First-principles data

At the PBE+D3(BJ) level, GeSiCSn(11-20) surface [P3m1] (5.6 Å thick) (remark: doubtful: it includes the strain energy of another functional's geometry) shows a surface energy γ of 1.16 J/m^2.
According to PBE, the (110) facet of tetra-auricupride (AuCu) (12.3 Å thick) has a surface energy γ of 1.09 J/m^2.
At the SevenNet-l3i5 (machine-learned potential) level, Mo3Al(010) surface [Immm] (8.8 Å thick) shows a surface energy γ of 2.32 J/m^2.
According to PBE, Ni3Sn2Sb2(001) surface [C2/m] (10.4 Å thick) has a surface energy γ of 0.64 J/m^2.
At the r2SCAN level, Al5InN6(10-10) surface [P31m] (9.6 Å thick) (remark: doubtful: it includes the strain energy of another functional's geometry) shows a surface energy γ of 2.30 J/m^2.
According to MACE-MPA-0 (machine-learned potential), wurtzite zinc oxide(10-10) surface (11.4 Å thick) has a surface energy γ of 0.89 J/m^2.
According to LDA, Fe2GeSi(100) surface [P21] (4.6 Å thick) (remark: doubtful: it includes the strain energy of another functional's geometry) has a surface energy γ of 1.88 J/m^2.
At the SevenNet-0 (machine-learned potential) level, the (100) surface of Fe2Co [Fmmm] (5.6 Å film) shows a surface energy γ of 2.08 J/m^2.